Calculated properties

We ran r2SCAN on Cl substitutional for W at the C11b WSi2 (211) twin boundary (solute at the most compressed W site of the GB, 1 atom per 0.85 nm²) (remark: not checked against measurements) and found that its segregation energy relative to a substitutional site in bulk WSi2 (negative = favorable segregation) is -1.39 eV.